{"compound": "Nb3Fe7CoAl", "space_group": "P3m1", "system": "neutral Co-on-Fe antisite (next to 6 Fe), 36-atom cell, from the pure elements", "method": "HSE06", "remark": "not the ground state; doubtful: it includes the strain energy of another functional's geometry", "E_f [eV]": -0.44}
{"compound": "MgCdZn6O8", "space_group": "P3m1, no. 156", "system": "neutral vacant O site (site 3 of 4), 32-atom cell, from the pure elements", "method": "SCAN+rVV10", "remark": "doubtful: it includes the strain energy of another functional's geometry", "E_f [eV]": 4.97}
{"compound": "ordered SrGa0.5Al3.5", "space_group": "P-4m2, no. 115", "system": "neutral Al antisite on the Ga site, 40-atom cell, from the pure elements", "method": "r²SCAN", "E_f [eV]": 0.21}
{"compound": "InGa3Te3S", "space_group": "P3m1, no. 156", "system": "neutral In antisite on the S site, 32-atom cell, from the pure elements", "method": "r²SCAN", "remark": "doubtful: it includes the strain energy of another functional's geometry", "E_f [eV]": 3.10}
{"compound": "SrPd2In", "space_group": "R-3m, no. 166", "system": "neutral native Sr interstitial, 32-atom cell, from the pure elements", "method": "BEEF-vdW", "remark": "doubtful: it includes the strain energy of another functional's geometry", "E_f [eV]": 1.35}
{"compound": "Ta5W2VC8", "space_group": "Cm, no. 8", "system": "neutral vacant C site (next to 3 Ta and 3 W), 48-atom cell, from the pure elements", "method": "PBEsol", "E_f [eV]": -0.13}
{"compound": "Pt5TlP", "space_group": "P4/mmm", "system": "neutral N interstitial, 28-atom cell, from the pure elements", "method": "optPBE-vdW", "remark": "doubtful: it includes the strain energy of another functional's geometry", "E_f [eV]": 3.08}
{"compound": "Sn3Pt2S10", "space_group": "P-3m1, no. 164", "system": "neutral native Sn interstitial, 45-atom cell, from the pure elements", "method": "LDA", "remark": "doubtful: it includes the strain energy of another functional's geometry", "E_f [eV]": 0.10}
{"compound": "Ga6PSb5", "space_group": "Pmm2, no. 25", "system": "neutral native P interstitial, 24-atom cell, from the pure elements", "method": "MACE-MPA-0 (machine-learned potential)", "E_f [eV]": 1.35}
{"compound": "Ca2MgAg3Al4", "space_group": "P-4m2, no. 115", "system": "neutral Al antisite on the Ag site (5-fold site), 30-atom cell, from the pure elements", "method": "mBEEF", "remark": "doubtful: it includes the strain energy of another functional's geometry", "E_f [eV]": -0.04}
{"compound": "HgZn2SSe2", "space_group": "P3m1, no. 156", "system": "neutral S antisite on the Se site (next to 1 Hg and 3 Zn), 24-atom cell, from the pure elements", "method": "PBEsol", "E_f [eV]": -0.15}
{"compound": "Ga5Al3N4P4", "space_group": "Pm", "system": "neutral P vacancy (site 4 of 4), 32-atom cell, from the pure elements", "method": "HSE06", "remark": "doubtful: it includes the strain energy of another functional's geometry", "E_f [eV]": 1.91}
{"compound": "In7GaP3As5", "space_group": "P1, no. 1", "system": "neutral P antisite on the As site (site 4 of 5), 32-atom cell, from the pure elements", "method": "OFR2", "remark": "doubtful: it includes the strain energy of another functional's geometry", "E_f [eV]": 0.03}
{"compound": "NaIrPb2O6", "space_group": "R3", "system": "neutral Pb-on-Na antisite, 40-atom cell, from the pure elements", "method": "LDA", "remark": "doubtful: it includes the strain energy of another functional's geometry", "E_f [eV]": 1.14}
{"compound": "RbGeSbBr6", "space_group": "P312, no. 149", "system": "neutral vacant Br site, 27-atom cell, from the pure elements", "method": "LDA", "remark": "doubtful: it includes the strain energy of another functional's geometry", "E_f [eV]": 2.65}
{"compound": "ScNb2Si2", "space_group": "P4/mbm, no. 127", "system": "neutral vacant Si site, 30-atom cell, from the pure elements", "method": "PET-OMat-S (machine-learned potential)", "E_f [eV]": 3.23}
{"compound": "Ag3CuCo2Sn2", "space_group": "R-3m, no. 166", "system": "neutral vacant Co site, 32-atom cell, from the pure elements", "method": "PBEsol", "E_f [eV]": -0.48}
{"compound": "Mg2CoZn3", "space_group": "R-3m, no. 166", "system": "neutral Zn antisite on the Mg site, 24-atom cell, from the pure elements", "method": "r²SCAN", "remark": "doubtful", "E_f [eV]": 0.49}
{"compound": "Cu2HgSnSe3Te", "space_group": "Cm, no. 8", "system": "neutral Sn antisite on the Hg site, 32-atom cell, from the pure elements", "method": "OFR2", "remark": "doubtful: it includes the strain energy of another functional's geometry", "E_f [eV]": 0.52}
{"compound": "Na2MnSiO4 (sodium manganese silicate)", "space_group": "Pc, no. 7", "system": "neutral native Mn interstitial, 32-atom cell, from the pure elements", "method": "PBEsol", "E_f [eV]": 4.91}
{"compound": "AgGa6Sn", "space_group": "P4/mmm", "system": "neutral Ga vacancy (next to 2 Ag, 8 Ga and 2 Sn), 32-atom cell, from the pure elements", "method": "r²SCAN+rVV10", "remark": "doubtful", "E_f [eV]": -0.12}
{"compound": "BaMgS2O8", "space_group": "R-3, no. 148", "system": "neutral vacant Ba site, 48-atom cell, from the pure elements", "method": "LDA", "remark": "doubtful: it includes the strain energy of another functional's geometry", "E_f [eV]": 12.42}
{"compound": "ScCoBN", "space_group": "P4/nmm, no. 129", "system": "neutral vacant N site, 32-atom cell, from the pure elements", "method": "r²SCAN", "remark": "doubtful: it includes the strain energy of another functional's geometry", "E_f [eV]": 3.41}
{"compound": "Nb5TiC6", "space_group": "C2/m", "system": "neutral C vacancy (site 2 of 2), 36-atom cell, from the pure elements", "method": "r²SCAN+SOC", "remark": "doubtful: it includes the strain energy of another functional's geometry", "E_f [eV]": 0.40}
{"compound": "ZrCr6Ge6", "space_group": "P6/mmm, no. 191", "system": "neutral interstitial C atom, 39-atom cell, from the pure elements", "method": "PBEsol", "E_f [eV]": 2.47}
{"compound": "Fe2RhPd", "space_group": "P4/mmm", "system": "neutral Pd-on-Fe antisite, 32-atom cell, from the pure elements", "method": "r²SCAN", "E_f [eV]": 0.14}
{"compound": "Sc3InGaN5", "space_group": "R3m, no. 160", "system": "neutral interstitial O atom, 40-atom cell, from the pure elements", "method": "HSE06", "remark": "doubtful: it includes the strain energy of another functional's geometry", "E_f [eV]": 0.99}
{"compound": "In5Ga2As7", "space_group": "I-4m2, no. 119", "system": "neutral vacant As site (site 2 of 4), 28-atom cell, from the pure elements", "method": "r²SCAN", "E_f [eV]": 2.82}
{"compound": "Ti5Ru4Al", "space_group": "P4/mmm, no. 123", "system": "neutral interstitial H atom, 40-atom cell, from the pure elements", "method": "r²SCAN+D3(BJ)", "remark": "doubtful: it includes the strain energy of another functional's geometry", "E_f [eV]": 0.25}
{"compound": "La6GeP2Te3", "space_group": "P-1, no. 2", "system": "neutral vacant La site (next to 2 Ge, 1 P and 3 Te), 36-atom cell, from the pure elements", "method": "PET-MAD-S 1.6 (machine-learned potential)", "E_f [eV]": 3.89}
{"compound": "Pt6Cu5As", "space_group": "Immm, no. 71", "system": "neutral Pt antisite on the Cu site (site 1 of 3), 36-atom cell, from the pure elements", "method": "BEEF-vdW", "remark": "doubtful: it includes the strain energy of another functional's geometry", "E_f [eV]": 0.45}
{"compound": "Ca2Rh3As", "space_group": "R-3m, no. 166", "system": "neutral vacant As site, 24-atom cell, from the pure elements", "method": "HSE06", "remark": "doubtful: it includes the strain energy of another functional's geometry", "E_f [eV]": 4.39}